crystal & space group & functional & result \\
\hline
Hf$_{2}$TiCu$_{4}$Si$_{4}$ & Immm, No. 71 & r²SCAN & mean interatomic distance between titanium and its 6 nearest neighbouring atoms 2.715 Å \\
Cd$_{8}$ZrTi$_{3}$O$_{16}$ & P2, No. 3 & r²SCAN & mean interatomic distance between titanium and its 6 nearest neighbouring atoms 1.988 Å; mean interatomic distance between zirconium and its 6 nearest neighbouring atoms 2.104 Å \\
brannerite-type ThTi$_{2}$O$_{6}$ & - & r²SCAN & mean interatomic distance between titanium and its 6 nearest neighbouring atoms 1.971 Å \\
Ta2VTiHfC5 & Pm & r²SCAN & mean interatomic distance between titanium and its 6 nearest neighbouring atoms 2.219 Å; mean interatomic distance between hafnium and its 6 nearest neighbouring atoms 2.247 Å \\
Zr$_{2}$Ti$_{3}$VN$_{8}$ & Cm, No. 8 & r²SCAN & mean interatomic distance between titanium and its 6 nearest neighbouring atoms 2.064 Å; mean interatomic distance between vanadium and its 6 nearest neighbouring atoms 2.022 Å \\
Li2TiO3 & C2/c & r²SCAN & mean interatomic distance between titanium and its 6 nearest neighbouring atoms 1.969 Å \\
HfTiMoC$_{2}$N & Imm2, No. 44 & r²SCAN & mean interatomic distance between titanium and its 6 nearest neighbouring atoms 2.181 Å \\
TiSnGe2O8 & No. 71 & HSE & mean interatomic distance between titanium and its 6 nearest neighbouring atoms 1.957 Å \\
Zn$_{2}$ZrTiSn$_{2}$O$_{10}$ & Cm, No. 8 & HSE & mean interatomic distance between titanium and its 6 nearest neighbouring atoms 1.991 Å; mean interatomic distance between tin and its 6 nearest neighbouring atoms 2.062 Å \\
Zr$_{3}$TiO$_{8}$ & Pm, No. 6 & r²SCAN & mean interatomic distance between titanium and its 6 nearest neighbouring atoms 2.002 Å; mean interatomic distance between zirconium and its 6 nearest neighbouring atoms 2.100 Å \\
Ta2TiO6 & Cm & r²SCAN & mean interatomic distance between titanium and its 6 nearest neighbouring atoms 2.067 Å \\